{"formula": "aqueous cleavage of the Si-O bond of Si(CH3)3-OSiH3 (a cluster model of a low-k organosilicate) by H2O2 (keeping its O-O bond)", "case": "3 additional explicit H₂O, etchant at 1 mol L⁻¹, associative reaction path", "xc": "LC-ωPBE-D3(BJ)/SMD//B3LYP-D4", "remark": "this method missed its lab check; the change with temperature is unreliable", "log10 of the pseudo-first-order Eyring rate constant per bond in s⁻¹ at 80 °C and 1 mol/L etchant": -9.6}
{"formula": "NH3 adsorbed on bare wurtzite ZnO(10-10)", "case": "coverage 0.75 per nm², intact", "xc": "rev-vdW-DF2//r²SCAN+rVV10", "adsorption energy, defined as E(adsorbate/surface) − E(surface) − E(free adsorbate) [eV]": -1.35}
{"formula": "amorphous InGaZnO4 with 6.9 OH groups/nm²", "case": "C atom (in C2H6GaO; bonded to 2 H, C and Ga) of the adsorbed product of the step O-GaEt2* + H2O → O-GaEt(OH)* + C2H6 (earlier: GaEt3 binds at O-H and loses Et as C2H6), adsorbed at an areal density of 0.86/nm²", "xc": "r²SCAN on r²SCAN+rVV10 geometries", "remark": "one small patch, and a learned potential made the glass; the surface is metastable, as it has a lower form; the product may have lower forms", "Bader charge on C in the ground state [e]": -0.30, "net Bader charge of the core-ionized carbon atom, core-hole charge included [e]": -1.17, "extra electrons in the adsorbate's Bader volumes with the core hole relative to the ground state (overestimate of charge transfer)": 0.22}
{"formula": "OH-terminated a-MoO3 (4.1 OH/nm²) as a model for molybdenum native oxide", "case": "reaction O-H* + Mo(NtBu)2(NMe2)2 → O-Mo(NtBu)(NHtBu)(NMe2)2* (Mo(NtBu)2(NMe2)2 = bis(tert-butylimido)bis(dimethylamido)molybdenum), 1.46 nm² supercell", "xc": "r²SCAN+rVV10", "remark": "one patch of a glass that a learned potential made", "Bader net atomic charge of the reacting H at the saddle point [e]": 0.55, "Bader net atomic charge of the reacting Mo at the saddle point [e]": 2.34, "Bader net atomic charge of the reacting N at the saddle point [e]": -1.15}
{"formula": "Si(111):OH (one OH bound to each first-layer Si)", "case": "etch step (*Si)3Si(OH) + HBr(g) → (*Si)3SiBr + H2O(g) (HBr replacing OH), 1.15 nm² surface cell", "xc": "HSE06-D3(BJ)//r²SCAN+rVV10", "remark": "r2SCAN+rVV10 missed its lab check on barriers; a higher saddle may lie on the way; the saddle covers only a later part of the step; the saddle covers only part of the step", "E(TS) − E(adsorbed products) [eV]": 0.50}
{"formula": "cubic copper (Cu)", "sg": "Fm-3m", "case": "Re_Cu at the unstable stacking fault along the 1/2[1-10] slip path on (110)", "xc": "RPBE on r²SCAN geometries", "remark": "not checked against measurements", "segregation energy at the site closest to the fault plane (negative = bound) [eV]": 0.272, "minimum segregation energy among sites near the fault, negative if attractive [eV]": 0.004}
{"formula": "hydroxylated (001) surface of monoclinic ZrO2 with 7.5 bridging OH groups per nm²", "case": "surface Zr atom (bonded to 6 O, and to O of the adsorbate; 1.1 Å below the adsorbate-free surface's top heavy atom) beside the adsorbed product of the step O-H* + MoO2Cl2 → O-MoO2Cl* + HCl, adsorbed at an areal density of 0.93/nm²", "xc": "HSE06 ΔSCF on r²SCAN+rVV10 geometries", "remark": "its lab check passed, but had no case like this; its calibration, in a metal, may not carry over; the product may have lower forms; less sure for a transition metal in a compound", "Zr 3d5/2 BE (vs. E_vac of the adsorbate-free surface, one-point calibration to experiment) [eV]": 186.56}
{"formula": "added Li atom in a-Sc2O3", "case": "q = +1, mean over supercells", "xc": "RPA on r²SCAN's orbitals", "remark": "not checked against measurements; a learned potential made the glass; from 1 of 2 cells", "ΔE_m relative to r2SCAN for migration 10 Å from the lowest site [eV]": 0.06}
{"formula": "cubic molybdenum (Mo)", "sg": "Im-3m", "case": "under uniaxial tension along [110], all other stress components relaxed", "xc": "DFT (PBEsol)", "remark": "the same calculation in r2SCAN missed its lab check; in r2SCAN an instability sets in before the peak", "ideal tensile strength σ_ideal at the first Cauchy stress maximum [GPa]": 44.9}
{"formula": "a Ru vacancy in a stack of amorphous SiO2 between Ru(0001) electrodes with 1.1 more O per nm²", "case": "in the electrode's outer plane at interface 1, at a site bonded to 1 O + 9 Ru, 10.5×10¹³ per cm²", "xc": "LAK", "remark": "one site in one model; not checked against measurements", "formation energy at the electrode's Fermi level (against hcp Ru) [eV]": 0.77}
{"formula": "gaseous ClF3", "case": "name: chlorine trifluoride", "xc": "ωB97X-D3(BJ)", "energy of zero-point vibrations [eV]": 0.201}
{"formula": "H-passivated Ge(100)-2×1 surface made up of H–Ge–Ge–H dimers", "case": "band of the skeletal bend at N bonded to two C and Hf (mixed with the skeletal bend at Hf bonded to Ge and three N; torsion of CH3 bonded to N; one mode per cell) at the reacting site after the step Ge-H* + Hf(NMe2)4 → Ge-Hf(NMe2)3* + HNMe2, cell area 1.3 nm²", "xc": "rev-vdW-DF2", "remark": "the product may have lower forms", "wave number (harmonic) [cm⁻¹]": 289}
{"formula": "amorphous HfO2 with 6.7 OH/nm²", "case": "reaction Hf(NMe2)4 → HfC8H24N4(H)* (in which the surface's O-H bond parts, with what it took from the surface in brackets; Hf(NMe2)4 = tetrakis(dimethylamido)hafnium) at a full inhibitor layer of methanesulfonic acid (bound by MeSO3H + OH* → CH3SO3* + H2O; 4.2 per nm²), 1.19 nm² supercell", "xc": "r²SCAN+rVV10", "remark": "not checked against measurements; a product has no bond to the surface, and might desorb; one patch of a glass that a learned potential made; other bonds change too", "final-state energy with products adsorbed, relative to reactants at infinite separation [eV]": -0.61}
{"formula": "alpha-quartz silicon(IV) oxide", "case": "carbon-germanium pair (C_Si–Ge_Si), charge +1, spin 1/2, about C1 symmetry, nucleus: Ge with 4 O at 1.71 to 1.82 Å, part of the defect, 4.14 Å from the atom with the most spin", "xc": "r²SCAN on HSE06 geometries", "remark": "the isotropic part lacks core polarization", "⁷³Ge Fermi contact hyperfine interaction [MHz]": 0.14, "uniaxial part (A∥ − A_iso)/2 of the Ge-73 hyperfine tensor [MHz]": -0.03}
{"formula": "TiN(100) (clean surface)", "case": "I atom (bonded to Hf, and to Ti of the surface; one of 4 alike) of intact adsorbed HfI4, adsorbed at an areal density of 0.86/nm²", "xc": "r²SCAN ΔSCF on r²SCAN+rVV10 geometries", "remark": "its lab check passed, but had no case like this", "E_B(I 3d5/2) (E_F = 0, calibrated to one experimental line) [eV]": 620.24}
{"formula": "HNMe2 adsorbed on β-Si3N4(0001) with 6.0 NH2 and 6.0 NH per nm²", "case": "0.67 intact molecules per nm²", "xc": "CCSD(T)-corrected RPA+rSE//r²SCAN+rVV10", "remark": "not checked against measurements", "adsorption energy, defined as E(adsorbate/surface) − E(surface) − E(free adsorbate) [eV]": -0.34}